DFT results

With HSE06, we obtain for CsBe4P3 (cesium beryllium phosphide) in P4/mmm (at 16 GPa) a relative volume variation of -17.60 %. With HSE06, we obtain for WRuCoNi in Pmmm a calculated energy band gap of 0.00 eV. Calculations on V in Fddd with r2SCAN yield a DOS near E_F (about ±0.2 eV) of 1.226 states/eV per atom and a mean Fermi speed of 4.056 10⁵ m/s. Calculations on W2NbIr in Ama2 with PBEsol (remark: without LO-TO splitting) yield a highest Γ-point phonon frequency of 310 cm⁻¹. With HSE06, we obtain for I2O2Pb2Sr in C2/m a calculated direct band gap of 3.461 eV. Calculations on intermetallic Sc4Ru in I4/m with optPBE-vdW yield a calculated energy band gap of 0.00 eV. Calculations on intermetallic YZr2Rh in P4mm with HISS+SOC (remark: doubtful: it relaxed to a cell whose proportions differ from the given one's by over 8%) yield a calculated energy band gap of 0.00 eV. With r2SCAN, we obtain for YCo2Ge2 (yttrium cobalt germanide) in I4/mmm (+3% biaxial strain in the (001) plane, other dimensions held) a min. optical phonon freq. at Γ (imag. as negative) of 125.2 cm⁻¹.